Calculated properties

Compound; Space group; System; Theory; Remark; Result
hydroxyl-bearing (111) face of Y₂O₃ (bixbyite structure) with 3.1 OH per nm² in bridging sites; -; "band of the Mo-Cl stretch of Cl bonded to Mo (mixed with the skeletal bend at Mo bonded to Cl and three O; one mode per cell) at the reacting site after the step O-H* + MoO2Cl2 → O-MoO2Cl* + HCl, 1.9 nm² cell"; r2SCAN+rVV10; the product may have lower forms; "mean length of the stretching bonds 2.268 Å; Cartesian force constant between the bond's two atoms (along the bond) 16.0 eV/Å²; share of the named motion in the band 72 %"
amorphous In-Ga-Zn-O (In:Ga:Zn = 1:4:1); -; Ga atom (bonded to 4 O at 1.81 to 1.92 Å) (the lower in coupling of 2 such), defect-free, quenched sample 7; HSE06 on r2SCAN geometries; "such values missed their lab check; a learned potential made the glass"; quadrupole coupling C_Q of ⁷¹Ga -19.8 MHz
interstitially incorporated Ir in amorphous Ga₂O₃; -; charge +3, Fermi level at mid-gap, mean over cells' lowest sites; PBEsol on r2SCAN geometries; "not checked against measurements; a learned potential made the glass; the glass settled further in some cells"; "solution energy (against bulk Ir) 1.16 eV; solution energy (against a free Ir atom) -7.22 eV"
(0001)-oriented hexagonal La₂O₃ with a hydroxylated surface carrying 10.0 OH sites per nm²; -; "O atom (in C3H7AlO; bonded to C and Al) of the adsorbed product of the step O-H* + O-AlMe(OiPr)* → (O)2Al(OiPr)* + CH4 (earlier: AlMe2(OiPr) monomer binds at O-H and loses Me as CH4), coverage 0.83 per nm²"; HSE06 ΔSCF on r2SCAN+rVV10 geometries; "not checked against measurements; one of several forms of this termination; the surface is metastable, as it has a lower form; the product may have lower forms; a little less sure, as it converged slowly"; core-level O 1s binding-energy shift (relative to O bonded to C and Al in gaseous AlMe2(OiPr)) -1.80 eV
interstitial H near the interface of Al2O3 on As-terminated GaAs(001); -; 1.0 Å into the GaAs from interface 2, the lower As-terminated (001) face of GaAs against Al2O3, bonded to 1 As at charge +1, bonded to 1 As at charge -1; HSE06; "one site in one model; this method missed its lab check"; isotropic As-75 hyperfine coupling of the atom with the most spin (charge state 0) 303.9 MHz
4H-SiC; P63mc; Be on Si's site next to Be on Si's site, in its lowest form at each charge; HSEsol; "the pair may not be bound; not checked against measurements"; "transition level above valence band (-1/-2) 0.84 eV; pressure coefficient of the transition level's height above the valence band (-1/-2) -2 meV/GPa; pressure coefficient of the transition level's depth below the conduction band (-1/-2) 4 meV/GPa"
wurtzite gallium nitride; #186; F on the N site paired with As on the N site, charge +2, Cs symmetry; r2SCAN; -; "mean distance from F to 3 Ga neighbours (for the defect's F, 72-site cell, one k-point) 2.179 Å; net spin moment 0 μB"
CHCHCCHCH(ads) on Rh(100); -; -; optB88-vdW//rev-vdW-DF2; the same calculation in rev-vdW-DF2 missed its lab check; formation energy (against CH4(g) and H2(g)) 3.90 eV
transition state of the gas-phase oxidative addition Ir(hfac)(CO)2 + SiH2Cl2 → Ir(SiH2Cl)(hfac)Cl(CO)2; -; "singlet path; hfac: hexafluoroacetylacetonate"; ωB97X-D3(BJ); -; "magnitude of the imaginary frequency 132 cm-1; total Hirshfeld charge on the first reactant's atoms 0.08 e"
interstitial B near the interface of HfO2/SiO2 on Si(001) (model 2); -; 0.0 Å into the amorphous SiO2 from interface 3, the second interface of SiO2 with HfO2, bonded to 2 O at charge +3, bonded to 2 Hf + 1 O at charge -1; HSE06; "one site in one model; its depth differs with its charge"; "net spin moment (charge state +3) 0.00 μB; length of the B atom's shortest bond, to O (charge state +3) 1.231 Å; intrinsic atomic orbital (IAO) charge of the B atom (charge state +3) 0.79 e"
the aqueous oxidation of the Si-H bond of Si-H on the dimer of a nine-atom cage cut from Si(100) and capped with H (a cluster model of silicon) by H2SO5; -; 3 further explicit waters, etchant at 1 mol/L, its parts already together, one-step oxidation; ωB97M-V/SMD//B3LYP-D4; "this method missed its lab check; B3LYP-D4 and ωB97M-V disagree, so the saddle may be misplaced; probably too high, as this functional overestimates saddles with a long O-O bond"; "gas-phase electronic part of the Gibbs energy barrier at 25 °C 100.4 kJ/mol; continuum solvation part of the Gibbs energy barrier at 25 °C -2.8 kJ/mol; zero-point part of the Gibbs energy barrier at 25 °C -10.3 kJ/mol; thermal enthalpy part of the Gibbs energy barrier at 25 °C 4.0 kJ/mol; entropic (-TΔS) part of the Gibbs energy barrier at 25 °C 46.9 kJ/mol"
monoclinic hafnia; -; H interstitial paired with Ba on the Hf site, charge -1; r2SCAN; such values missed their lab check; "initial-state O 1s binding-energy shift from the perfect crystal (one atom 1.4 Å from the defect's centre) 0.87 eV; initial-state O 1s binding-energy shift from the perfect crystal (one atom 2.1 Å from the defect's centre) -0.51 eV; initial-state O 1s binding-energy shift from the perfect crystal (one atom 2.3 Å from the defect's centre) -0.71 eV; initial-state O 1s binding-energy shift from the perfect crystal (one atom 2.4 Å from the defect's centre) -0.60 eV; initial-state O 1s binding-energy shift from the perfect crystal (one atom 2.5 Å from the defect's centre) -0.04 eV; initial-state O 1s binding-energy shift from the perfect crystal (one atom 3.1 Å from the defect's centre) -0.88 eV"
clean wurtzite ZnO(10-10); -; "F atom (in F5Mo; bonded to Mo; F-Mo 1.85 Å; one of 2 alike) of reacted MoF6 (split into F5MoO (with O from the slab, on Zn) and F (on Zn)), coverage 0.75 per nm²"; r2SCAN ΔSCF on r2SCAN+rVV10 geometries; "not checked against measurements; other products may be lower"; initial-state part of the F 1s shift (relative to F bonded to Mo in gaseous MoF6) -1.62 eV
F-for-O substitution in amorphous In-Zn oxide with 1 In to every 2 Zn; -; mean over sites; HSE06; "a learned potential made the glass; not checked against measurements; some of the neutral vacancies are shallow in r2SCAN, and may ionise in a larger cell"; Fermi level, counted upwards from the conduction band minimum, at which the ion takes two electrons and parts into a neutral O vacancy and a distant ion (charge +1) 0.71 eV
magnesium aluminate spinel; #227; Sr on the Al site, in the growth that favours it most, with chemical potentials relative to the elements of -5.3 eV for Sr and -6.77 eV for Al; r2SCAN with HSE06 band edges; "not converged with the cell's size; not checked against measurements"; "formation energy with Fermi level at valence band top (charge -1) 6.76 eV; formation energy with Fermi level in mid gap 3.17 eV"
HfN (hafnium nitride); #225; vacancy-mediated migration of Y, on Hf's site, paired with a vacancy of Hf; RPBE on r2SCAN geometries; "not checked against measurements; activation energies built on it missed their lab check"; "migration barrier (in all three dimensions) 4.35 eV; top of the highest hop in which the guest moves (above the lowest guest-vacancy pair) 4.04 eV"
bare (110)-oriented NiAl surface; -; ordered monolayer of the alcohol C12H26O (R-OH → RO* + ½ H2, R = dodecyl), 3.46 molecules per nm², 2 per cell; r2SCAN+rVV10 on rev-vdW-DF2 geometries; not checked against measurements; "reaction energy per molecule (from the uncoated surface and the gas, negative if favourable) -1.78 eV; work function of the uncoated surface 4.86 eV"
chlorinated α-Al2O3(0001), with 5.1 terminal Cl and 5.1 bridging OH per nm²; -; reaction O-H* + AlMe2(OiPr) → O-AlMe(OiPr)* + CH4 (first ligand exchange), 1.37 nm² cell; ωB97M-V//r2SCAN+rVV10; r2SCAN+rVV10 missed its lab check on barriers; "activation barrier (from the adsorbed state) 1.25 eV; transition-state energy (relative to the separated reactants) -0.21 eV; reverse barrier (from the adsorbed products) 2.37 eV; overall barrier (largest rise from any state to a later one, desorption included) 1.25 eV"
layered hexagonal (held flat) GaN with Mg on 16.7% of the cation sites and Si on 16.7% of the cation sites; -; clamped to the wurtzite phase's (0001) plane at -2% biaxial strain, one quasi-random Ga32Mg8Si8N48 cell; HSE06 on r2SCAN+rVV10 geometries; not checked against measurements; "highest filled level relative to the wurtzite film's (aligned at the anions) 0.00 eV; lowest empty level relative to the wurtzite film's (aligned at the anions) -0.21 eV"
the reaction Ru(dmpd)2* → Ru(CH3C(CH2)CHC(CH2)CH2)(dmpd)* + H* on Ru(10-15) precovered with 11.8 H per nm²; -; 1.69 nm² cell, dmpd: 2,4-dimethylpentadienyl; harmonic transition-state theory on optB88-vdW//rev-vdW-DF2; "the same calculation in rev-vdW-DF2 missed its lab check on clean surfaces' barriers; an adsorbed state may be short-lived; may be too fast, as any rise to the separated fragments isn't counted"; "log10 of the forward rate constant in s⁻¹ (200 °C) 5.1; log10 of the forward rate constant in s⁻¹ (300 °C) 6.4; log10 of the forward rate constant in s⁻¹ (400 °C) 7.4"
Ti(C6H6)2 adsorbed on Si/Ti-terminated C54-TiSi2(131) (axes a < b < c); -; -; rev-vdW-DF2; -; "zero-point energy change on adsorption 0.02 eV; net Bader charge on the adsorbate 0.01 e; work function change on adsorption (one adsorbate per 1.84 nm²) -0.91 eV; highest harmonic wavenumber of the adsorbate 3128 cm-1"
amorphous In-Ga-Zn-O (In:Ga:Zn = 5:1:3); -; "O atom (bonded to 1 In, 1 Ga and 1 Zn; 2.70 Å from the defect) at an O vacancy holding one H (charge -1; as H on metal; the missing O was bonded to 4 In; nearest metals In at 1.7 Å, In at 1.8 Å, In at 2.2 Å, In at 2.4 Å and Zn at 3.2 Å)"; HSE06 on r2SCAN geometries; "such values missed their lab check; a learned potential made the glass; it may ionize in a larger cell; metals trap two of the electrons, and in HSE06 such forms are almost never as stable as charge +1"; quadrupole coupling C_Q of ¹⁷O 4.83 MHz
a Ga vacancy near the interface of pseudomorphic Al0.25Ga0.75N on GaN(0001); -; 6.2 Å into the GaN from interface 1, the Ga face, (0001), of GaN against Al0.25Ga0.75N, at a site bonded to 4 N; HSE06; one site in one model; "net spin moment (charge state -2) 1 μB; shortest distance across the vacancy, N-N (charge state -2) 3.47 Å; largest Hirshfeld spin of one atom, on N (charge state -2) 0.74 μB"
N2H4 adsorbed on bare Ta(110); -; coverage 0.81 per nm², intact; vdW-DF2; the same calculation in r2SCAN+rVV10 missed its lab check; adsorption energy (negative if bound) -1.20 eV
bromellite (beryllium oxide); -; Ru diffusing interstitially, path: the lowest for long-range travel within one plane, charge +1; PBEsol; "a rival form or path lies close; not checked against measurements"; migration volume (positive if pressure raises the barrier) -1.0 Å³
B1 magnesium oxide; -; F on the O site paired with B on the Mg site, charge +2, Cs symmetry, local vibrational mode: the highest of 4; HSE06 at r2SCAN's lattice; its lab check passed, but had no case like this; harmonic wavenumber 1198 cm-1
N vacancy near the interface of Si₃N₄ on the polar faces of GaN; -; 1.5 Å into the amorphous Si3N4 from interface 1, the Ga face, (0001), of GaN against Si3N4; TASK; "one site in one model; shallow levels aren't counted; the defect moves or rebonds away from this site"; "stable charge with the Fermi level at the VBM of GaN 1 e; stable charge with the Fermi level at the CBM of GaN -1 e"
H_i in a-In-Al-Zn-O (In:Al:Zn = 3:1:2); -; 154-atom sample no. 2, Fermi level at the conduction band minimum, against ½H2; r2SCAN; "a learned potential made the glass; the activation energy is too high, to judge by measurements on In-Ga-Zn oxides"; lowest formation energy plus long-range migration barrier (charge +1) 0.09 eV
wet-etch step in which HF in water breaks the Si-Cl bond of SiH₃-Cl; -; 3 further explicit waters, etchant at 1 mol/L, associative path; LC-ωPBE-D3(BJ)/SMD//B3LYP-D4; "this method missed its lab check; the change with temperature is unreliable"; log10 of the Eyring rate per bond in s⁻¹ (80 °C, 1 mol/L of etchant) 7.5
monolayer NbOClBr (NbOI₂ type, ordered Cl/Br bridges, metals paired across the chlorine bridges); -; relaxed from a polar start; r2SCAN+rVV10; not checked against measurements; "valence band maximum relative to the vacuum above (at 0.25 of the way from X to S) -6.230 eV; conduction band minimum relative to the vacuum above (at Y) -5.133 eV"
amorphous In-Ga-Zn-O (In:Ga:Zn = 3:2:1); -; "O atom (bonded to 2 In and 1 Ga; 3.61 Å from the defect) at an O vacancy (charge +2; the missing O was bonded to 3 In; nearest metals In at 2.0 Å, In at 2.3 Å, In at 2.4 Å, Ga at 3.1 Å and Ga at 3.4 Å)"; LAK on r2SCAN geometries; "such values missed their lab check; a learned potential made the glass"; quadrupole coupling C_Q of ¹⁷O 5.10 MHz
vapor-phase ligand metathesis of MoO₂F₂ with BCl₃ giving MoO₂ClF and BCl₂F; -; -; ωB97X-D3(BJ); -; "Mo-F distance (reacting bond in the first reactant) 1.84 Å; Mo-F Mayer bond order (reacting bond in the first reactant) 0.82; Hirshfeld charge on the Mo in the first reactant 1.10 e; B-Cl distance (reacting bond in the second reactant) 1.74 Å; B-Cl Mayer bond order (reacting bond in the second reactant) 1.33; Hirshfeld charge on the B in the second reactant 0.16 e"